{"compound": "amorphous Si3N4 with 4.3 NH2 and 4.3 NH per nm², carrying the product of N-H* + Mo(NMe2)4 → N-Mo(NMe2)3* + HNMe2", "system": "H2 adsorbed, 1.16 nm² cell", "method": "HSE06-D3(BJ)//r²SCAN+rVV10", "remark": "not checked against measurements; one patch of a glass that a learned potential made; the reference surface relaxed to a lower form; the slab has a lower form", "molecular adsorption energy (negative if bound) [eV]": 0.09}
{"compound": "methyl-terminated amorphous SiO₂ with residual OH (2.8 Si-CH₃ and 1.4 OH per nm²), a model of SiOCH", "system": "MoCl5 adsorbed on a full inhibitor layer of bis(dimethylamino)dimethylsilane (bound by SiMe2(NMe2)2 + H* → SiC4H12N* + C2H7N; 0.7 per nm²), 1.45 nm² cell", "method": "rev-vdW-DF2//r²SCAN+rVV10", "remark": "not checked against measurements; one patch of a glass that a learned potential made; the adsorbed precursor is ionized, so this holds only at about one per cell; the slab may have a lower form", "molecular adsorption energy (negative if bound) [eV]": -0.75}
{"compound": "bare Ru(0001) slab", "system": "trichloro(cyclopentadienyl)hafnium adsorbed, 1.01 nm² cell", "method": "r²SCAN+rVV10", "remark": "the adsorbed molecule has a nearly broken bond", "molecular adsorption energy (negative if bound) [eV]": -3.56}
{"compound": "bare W(110) slab", "system": "MoCl5 adsorbed on a full inhibitor layer of methanesulfonic acid (bound by MeSO3H → CH3SO3* + ½ H2; 6.1 per nm²), less one molecule per cell,, 1.48 nm² cell", "method": "r²SCAN+rVV10", "remark": "not checked against measurements", "molecular adsorption energy (negative if bound) [eV]": -2.37}
{"compound": "clean TiN(100) surface", "system": "bis(tert-butylimido)bis(dimethylamido)molybdenum adsorbed on a full inhibitor layer of bis(dimethylamino)dimethylsilane (bound by SiMe2(NMe2)2 → SiC4H12N* + C2H6N*; 1.1 per nm²), less one molecule per cell,, 1.78 nm² cell", "method": "optB88-vdW//r²SCAN+rVV10", "remark": "not checked against measurements", "molecular adsorption energy (negative if bound) [eV]": -3.39}
{"compound": "amorphous Al₂O₃ (7.2 OH/nm²) after the reaction Ru(dmbd)(CO)₃ → Ru(dmbd)(CO)₂* + CO", "system": "H2 adsorbed, 1.11 nm² cell", "method": "rev-vdW-DF2//r²SCAN+rVV10", "remark": "not checked against measurements; one patch of a glass that a learned potential made; the slab has a lower form", "molecular adsorption energy (negative if bound) [eV]": -0.11}